DFT results

MgZrZn₂(1 1 0) surface [P4/mmm] (10.9 Å thick layer) was studied in DFT-LDA, where its density of states within about 0.2 eV of the Fermi level equals 0.709 states/eV per atom.

The (100) surface of Au3Ag8 [C2/m] (4.4 Å film) was studied in r²SCAN+SOC (remark: doubtful), where its density of states within about 0.2 eV of the Fermi level equals 0.304 states/eV per atom.

Y₃CuAl₃Si₂(101̄0) surface [P6̄2m] (17.8 Å thick layer) was studied in hybrid DFT (HSE06), where its density of states within about 0.2 eV of the Fermi level equals 0.327 states/eV per atom.

A (10-10) film of TaCrGe (about 12 Å thick (on the ordered crystal's own axes), with Nb for the outermost Ta) was studied in hybrid DFT (HSE06), where its density of states within about 0.2 eV of the Fermi level equals 0.295 states/eV per atom, its spin polarisation near the Fermi level equals -21.04 % and its largest spin moment on one atom equals 3.043 μB.

YbAl3 [Pm-3m] was studied in MS-B86bl, where its density of states within about 0.2 eV of the Fermi level equals 0.267 states/eV per atom and its mean Fermi velocity equals 10.15 10⁵ m/s.

Ti2TaZn [P4/mmm] was studied in BEEF-vdW, where its density of states within about 0.2 eV of the Fermi level equals 1.355 states/eV per atom and its mean Fermi velocity equals 2.762 10⁵ m/s.

Within DFT (r2SCAN), a (101̄0) slab of Mg₆La₂Ge₃ (thickness ≈ 7 Å, indices referred to the ordered cell) is found to have a density of states within about 0.2 eV of the Fermi level of 0.347 states/eV per atom.

Within DFT (r2SCAN), Cu₃Ge(1 0 0) surface [I4/mmm] (7.3 Å thick layer) is found to have a density of states within about 0.2 eV of the Fermi level of 0.328 states/eV per atom.

Within r²SCAN+SOC, SrMgLaIn [P4mm] is found to have a density of states within about 0.2 eV of the Fermi level of 0.702 states/eV per atom and a mean Fermi velocity of 3.252 10⁵ m/s.

Within hybrid DFT (HSE06), the (11-20) surface of Co4Pd [R-3m] (7.6 Å film) (remark: doubtful: the cells may be in different spin or electronic states, so their differences needn't come from the stated change) is found to have a density of states within about 0.2 eV of the Fermi level of 0.203 states/eV per atom, a spin polarisation near the Fermi level of 16.90 % and a largest spin moment on one atom of 2.275 μB.

BaMgAu [P6̄2m] was studied in rMS-RPBEl, where its density of states within about 0.2 eV of the Fermi level equals 0.760 states/eV per atom.

Within OFR2, HfRhNiSn(1 1 0) surface [F4̄3m] (9.0 Å thick layer) is found to have a density of states within about 0.2 eV of the Fermi level of 0.696 states/eV per atom.

Within DFT (r2SCAN), the (11-20) surface of V2CGe [R3m] (8.8 Å film) is found to have a density of states within about 0.2 eV of the Fermi level of 0.690 states/eV per atom.

The (001) surface of Ga2Al [P4/mmm] (12.2 Å film) was studied in GAM (remark: doubtful), where its density of states within about 0.2 eV of the Fermi level equals 0.332 states/eV per atom.

Within DFT (r2SCAN), ordered Ta₀.₆Nb₀.₄W(1 1 0) surface [P2/m] (4.7 Å thick layer) is found to have a density of states within about 0.2 eV of the Fermi level of 0.892 states/eV per atom.

Ti₅IrGa₂(1 0 0) surface [I4/mmm] (6.8 Å thick layer) was studied in MS1, where its density of states within about 0.2 eV of the Fermi level equals 1.278 states/eV per atom.

The (110) surface of Cs2HgF6 [Fm-3m] (9.6 Å film) was studied in r²SCAN+SOC (remark: doubtful: the cells may be in different spin or electronic states, so their differences needn't come from the stated change), where its density of states within about 0.2 eV of the Fermi level equals 1.121 states/eV per atom.

A (110) slab of Ca₂Sn₂AsP (approximately 12 Å thick, with Ba on the outermost Ca sites) was studied in DFT (r2SCAN), where its density of states within about 0.2 eV of the Fermi level equals 0.251 states/eV per atom.

TaRh₂Al(1 1 0) surface [P4/mmm] (6.1 Å thick layer) was studied in r²SCAN+SOC (remark: doubtful), where its density of states within about 0.2 eV of the Fermi level equals 0.630 states/eV per atom.

V₂O₃(1 0 0) surface [C2/m] (5.0 Å thick layer) was studied in HSEsol, where its density of states within about 0.2 eV of the Fermi level equals 0.246 states/eV per atom.

A (110) film of Cu8Sb (about 11 Å thick, with Mn for the outermost Cu) was studied in DFT-LDA, where its density of states within about 0.2 eV of the Fermi level equals 0.709 states/eV per atom, its spin polarisation near the Fermi level equals -26.84 % and its largest spin moment on one atom equals 3.575 μB.

BaSrPt(112̄0) surface [P3m1] (8.8 Å thick layer) was studied in DFT (PBEsol), where its density of states within about 0.2 eV of the Fermi level equals 0.341 states/eV per atom.

GdPd2In [Fm-3m] was studied in PBEsol+SOC, where its density of states within about 0.2 eV of the Fermi level equals 0.578 states/eV per atom, its largest spin moment on one atom equals 6.776 μB and its largest orbital moment on one atom, in size equals 0.035 μB.

A (110) slab of Pd₄AuCu (around 12 Å in thickness) was studied in optPBE-vdW, where its density of states within about 0.2 eV of the Fermi level equals 1.328 states/eV per atom.

Sc₃SeS₂(1 0 0) surface [Immm] (5.5 Å thick layer) was studied in hybrid DFT (HSE06), where its density of states within about 0.2 eV of the Fermi level equals 0.445 states/eV per atom.

Within DFT-LDA, the (110) surface of MgNiSi [Pnma] (10.1 Å film) is found to have a density of states within about 0.2 eV of the Fermi level of 0.474 states/eV per atom.

Within vdW-DF2, Ti2CO [I41/amd] is found to have a density of states within about 0.2 eV of the Fermi level of 0.405 states/eV per atom.

Within DFT (r2SCAN), YPdBi₂(1 0 0) surface [P4/nmm] (9.2 Å thick layer) is found to have a density of states within about 0.2 eV of the Fermi level of 0.482 states/eV per atom.

ScAgZn₂(1 1 0) surface [Fm3̄m] (18.0 Å thick layer) was studied in DFT (PBEsol), where its density of states within about 0.2 eV of the Fermi level equals 0.394 states/eV per atom.

A (101̄0) slab of Sc₃RhCu₂ (~8 Å thick ({211} of the parent cubic lattice), outermost Cu replaced by Au) was studied in HISS+SOC, where its density of states within about 0.2 eV of the Fermi level equals 0.555 states/eV per atom.

ZrNbAlC [P3̄m1] was studied in r²SCAN+rVV10+SOC, where its density of states within about 0.2 eV of the Fermi level equals 0.328 states/eV per atom.

Within HISS, Co4ZnGa3 [R-3m] (remark: doubtful: the cells may be in different spin or electronic states, so their differences needn't come from the stated change) is found to have a density of states within about 0.2 eV of the Fermi level of 0.160 states/eV per atom.